Simulation summary

CoSi2(111) (bare, Si-Co-Si termination), W atom (in Cl5W; bonded to 5 Cl, and to Co and Si of the surface) of reacted WCl6 (split into Cl5W (on Co and Si) and Cl (on Si)), coverage 0.91 × 10¹⁴ cm⁻² | RPBE ΔSCF on r2SCAN+rVV10 geometries (remark: its lab check passed, but had no case like this; its calibration, in a metal, may not carry over; other products may be lower; less sure for a transition metal in a compound) | W 4f7/2 binding energy (referenced to the Fermi level, calibrated to one measured line): 32.39 eV
near-interfacial oxygen vacancy in the Al2O3/Al0.25Ga0.75N(0001) system, 1.7 Å into the amorphous Al2O3 from interface 2, the N face, (000-1), of Al0.25Ga0.75N against Al2O3, total charge +1, reaction: H in the O vacancy → the vacancy + H on a nearby anion | r2SCAN + transition-state theory with a kT/h prefactor (remark: one path at one site in one model; a higher saddle may be missing; the products have a lower arrangement; not checked against measurements) | base-10 logarithm of the reverse rate constant (s⁻¹) including zero-point energy at 125 °C: 3.8 | base-10 logarithm of the reverse rate constant (s⁻¹) including zero-point energy at 400 °C: 7.7
HfC in Fm-3m, F trapped at a vacancy of C, F next to 6 Hf, including the vacancy's formation, F taken from F2 gas, removed C referred to the pure element | PBEsol on rescaled r2SCAN geometries (remark: not checked against measurements) | solution energy E_sol excluding zero-point energy: -3.01 eV | impurity solution energy after r2SCAN zero-point correction: -3.00 eV
bare, unpassivated (001) surface of the monoclinic polymorph of HfO2, surface Hf atom (bonded to 5 O, and to 2 O of the adsorbate; 0.8 Å below the adsorbate-free surface's top heavy atom) beside reacted Si(OEt)4 (split into C6H15O3Si (on Hf and O) and C2H5O (on Hf)), coverage 0.95 × 10¹⁴ cm⁻² | PBEsol ΔSCF on r2SCAN+rVV10 geometries (remark: its lab check passed, but had no case like this; the surface is metastable, as it has a lower form; other products may be lower; less sure for a transition metal in a compound) | binding energy offset of the hafnium 4f7/2 photoemission peak from the substrate's own peak: 0.19 eV
an O vacancy with added 2 H near the interface of amorphous HfO2 on amorphous Al2O3, 0.1 Å into the amorphous Al2O3 from interface 1 | HISS (remark: one site in one model; a lower structure may be missing; the passivant doesn't stay bonded at the defect; includes a wider rearrangement of the stack; not checked against measurements) | passivation reaction energy referenced to H2 molecules, with the Fermi level at mid-gap of amorphous HfO2 (negative = exothermic): -0.93 eV
an extra Ni atom in amorphous SiOCN with 11% H, mean over cells' lowest sites | HSE06 on r2SCAN geometries (remark: not checked against measurements; the glass is a bond-switching model; this method may prefer other sites) | charge-state transition level (0/1-) referenced to the VBM: 4.16 eV
BPSG with an atomic ratio B:P:Si = 3:2:14 (modeled as Si28B6P4O75), reaction P=O + H2 → P(H)-OH of one molecule with one P=O bond, r(P=O) = 1.45 Å, one bond chosen for a low product energy, attacked PO_4, double-bonded OP_1 | rev-vdW-DF2 on r2SCAN+rVV10 geometries (remark: barely checked against measurements; the glass is a bond-switching model; other bonds change too; probably about 0.2 eV too low, to judge by coupled cluster on molecules) | transition-state energy relative to the gas-phase molecule and pristine glass: 2.05 eV | reaction barrier measured from the molecule's most stable state beside the bond: 1.64 eV
surface reaction SiH2OCH(CH3)2_ads → SiHOCH(CH3)2_ads + H_ads on Ti5Si3(0001), Si/Ti termination | rev-vdW-DF2 (remark: the program warned about an electronic state; the barrier may be too low, as DFT didn't follow the whole path) | r(Si···H) of the scissile bond in the transition structure: 1.80 Å | imaginary frequency of the transition state (magnitude, rigid slab): 560 cm-1 | Bader charge on the adsorbate in the transition state (net): -0.97 e | zero-point energy correction to the forward activation energy: -0.08 eV
(-111)-oriented monoclinic ZrO2 after surface hydroxylation (4.5 × 10¹⁴ OH/cm² in bridging sites), P atom (bonded to 3 H, and to Zr of the surface) of intact adsorbed PH3, coverage 0.75 × 10¹⁴ cm⁻² | r2SCAN ΔSCF on r2SCAN+rVV10 geometries (remark: its lab check passed, but had no case like this) | BE(P 2p3/2) relative to E_vac of the surface prior to adsorption (single-line experimental calibration): 136.18 eV
amorphous 4:1:1 indium-gallium-zinc oxide, hydroxyl's O at an O vacancy holding two H (charge +2) | DFT (r2SCAN) (remark: such values missed their lab check; a learned potential made the glass; some sites aren't minima in HSE06; some sites include a lasting rearrangement of the glass) | ¹⁷O C_Q magnitude (mean of 7 sites): 5.28 MHz | 7-site minimum of the magnitude of C_Q = eQV_zz/h for O-17: 3.26 MHz | max abs(C_Q) of ¹⁷O over 7 sites: 6.13 MHz | standard deviation (1σ) of the magnitude of the ¹⁷O quadrupolar coupling constant C_Q over 7 sites: 0.97 MHz
amorphous phase of Hf2Si2O5N2, reaction Hf-O + NH3 → Hf-NH2 + H-O of one molecule with one Hf-O bond, before the molecule arrives, at one 2.02 Å bond selected for its low-energy transition state, attacked Hf coordinated to 6 O, leaving O to 2 Hf at 104° to that bond | r2SCAN+rVV10 (remark: a learned potential made the glass) | net charge on the attacked Hf by Bader partitioning: 2.64 e | Bader charge of the leaving oxygen: -1.22 e
reaction Rh(CH2CHCH2)(CO)2* → Rh(CO)2* + CH2CHCH2* on Si-terminated MnP-type RhSi(011) (axes b < a < c) precovered with 3.8 N(CH3)2 per nm², in-plane cell area 1.58 nm² | harmonic transition-state theory on RPBE//rev-vdW-DF2 (remark: the saddle is mainly another motion than the bond's breaking; may be too fast, as any rise to the separated fragments isn't counted; the reactant is unbound in this method, so this means little) | lg(k_fwd/s⁻¹) at 200 °C: 11.0 | lg(k_fwd/s⁻¹) at 300 °C: 11.6 | lg(k_fwd/s⁻¹) at 400 °C: 12.0
hexagonal tungsten carbide WC in P-6m2, zinc diffusion via vacancies, W-site substitutional–vacancy pair, vacancy also on the W site | DFT (r2SCAN) (remark: not checked against measurements) | Eb(solute–vacancy), with Eb > 0 for attraction: 0.62 eV
H-precovered In0.25Ga0.75N(0001), reaction H* + H* → H2(g) (recombinative desorption) at two neighbouring top atoms (Ga-H and Ga-H), fractional H surface coverage 0.75, slab supercell with 1.11 nm² surface area per side | transition-state theory on rev-vdW-DF2//r2SCAN+rVV10 (remark: r2SCAN+rVV10 missed its lab check on barriers; one random arrangement of the alloy) | lg(k/s⁻¹) at 700 °C: 3.2 | lg(k/s⁻¹) at 900 °C: 5.2 | lg(k/s⁻¹) at 1100 °C: 6.6
OH at the mono-F-terminated Si(111) surface, one F per topmost Si, molecularly adsorbed at 0.87 per nm² | HSE06-D3//r2SCAN+rVV10 (remark: not checked against measurements; an idealized termination; a bond of the surface opens) | electronic adsorption energy ΔE_ads, exothermic negative: -2.39 eV
the intermediate in the aqueous cleavage of the Ga-N bond of Ga(NH2)2(NH3)-NHGa(NH2)2(NH3) (a cluster model of GaN) by F⁻, 3 further explicit waters, etchant at 1 mol/L, a path on which the metal first binds the new group; at this point: with the bond whole and a new group other than water on the metal | B3LYP-D4/C-PCM | gallium–nitrogen separation along the bond to the leaving group: 2.094 Å
aqueous-phase Si–F bond cleavage by H2O in a Si(SiH3)3–F cluster representing silicon after halogen etching, in pure water, 6 extra waters treated explicitly, associative pathway other than the most favorable one found | r2SCAN-D4/SMD//B3LYP-D4 (remark: this method missed its lab check; rough, as a constrained structure stands in for a saddle) | Gibbs energy of activation at 25 °C taken as the largest increase from the reactants or any preceding minimum: 50.9 kJ mol⁻¹
cubic intermetallic Ni3Al in Pm-3m, helium interstitial migration, at the top of the highest barrier on the 3D diffusion pathway, 1 Ni and 1 Al neighboring He | DFT (r2SCAN) (remark: run without spin, though r2SCAN would give the crystal moments) | shortest helium-nickel distance: 1.63 Å | shortest helium-aluminum distance: 1.68 Å | distance from He to the nearest ideal Al lattice site: 1.24 Å | helium hopping distance: 3.20 Å
low-cristobalite SiO2(101) (single-silanol coverage: 4.9 nm⁻²), band of the antisymmetric C-H stretch of CH3 bonded to O (4 modes per cell) at the reacting site after the step O-Hf(OMe)3* + H2O → O-Hf(OH)(OMe)2* + MeOH (earlier: Hf(OMe)4 monomer binds at O-H and loses OMe as MeOH), in-plane cell area of 1.6 nm² | r2SCAN+rVV10 (remark: such values missed their lab check in r2SCAN+rVV10; the product may have lower forms) | intensity-weighted mean harmonic frequency: 3059 cm-1 | anharmonic wavenumber estimated from a Morse potential: 2927 cm-1 | harmonic frequency of the deuterated isotopologue (D replacing H): 2270 cm-1
BCl3 adsorbed on InP(100)-(2×2), ending in P dimers with one H each, coverage 0.72 per nm², intact | RPBE-D3//r2SCAN+rVV10 (remark: not checked against measurements) | electronic adsorption energy ΔE_ads, exothermic negative: -1.04 eV
Pd/α-Al2O3(0001) (single adatom, clean surface) | r2SCAN+rVV10 | shortest adatom–O bond length at the global-minimum site: 2.12 Å | zad − z_top(clean) at the lowest-energy site: 1.92 Å | Bader partial charge at the energetically preferred site: -0.10 e | absolute Hirshfeld spin moment of the adatom at its most stable site: 0.00 μ_B
4H-SiC, scandium–chlorine defect pair (Sc_Si–Cl_C), 4H polytype, charge +1, spin 1/2, on the quasi-cubic site of C and the quasi-cubic site of Si, about Cs symmetry, nucleus: Si with 4 C at 1.89 to 1.90 Å and 1 Si at 2.61 Å, 2.61 Å from the atom with the most spin, mean of 2 alike | hybrid DFT (HSE06) (remark: the isotropic part lacks core polarization) | isotropic hyperfine constant a(²⁹Si): -15.5 MHz | ²⁹Si dipolar hyperfine coupling T (A∥ = a_iso + 2T): -1.77 MHz
H2 adsorbed on Si-terminated TaSi2(10-12) precovered with 9.2 Cl per nm², 1.53 nm² cell | rev-vdW-DF2 (remark: the surface itself rearranges; the layer rearranges into a lower form than its reference; may include a further rebuilding of the surface; the layer is metastable) | net adsorbate charge (Bader partitioning of the electron density): 0.00 e | work function shift upon adsorption: 0.00 eV | highest harmonic wavenumber of the adsorbate: 4281 cm-1
a-InGaZnO4 surface at a coverage of 6.9 OH/nm², band of the rock of CH3 bonded to C (mixed with the C-C stretch of CH3 bonded to C; the 3rd highest in wavenumber of 3 such; 2 modes per cell) at the reacting site before the step O-SiH2(NHtBu)* + H2O → O-SiH2(OH)* + tBuNH2 (earlier: SiH2(NHtBu)2 binds at O-H and loses NHtBu as tBuNH2), in-plane cell area of 1.2 nm² | r2SCAN+rVV10 (remark: one small patch, and a learned potential made the glass) | portion of the band attributable to the stated motion: 70 %